Simulation summary

TlScSe2 (space group P63/mmc)
functional: r2SCAN+rVV10
density: 6.61 g cm⁻³
formation energy ΔEcp relative to the most competing phases: -46 meV per atom
atomization energy per atom: 4.45 eV atom⁻¹

Ga₁₅P₅Se₁₁ (space group Cm)
functional: r2SCAN+rVV10
atomization energy per atom: 3.59 eV atom⁻¹

Cs₄Al₂O₄(O₂) (space group C2/m), (100)-oriented surface
functional: r²SCAN
surface energy σ: 0.15 J/m2

ZnTaNbO₆ (space group P4₂nm)
functional: HSE
cell volume per atom: 11.5 Å³ per atom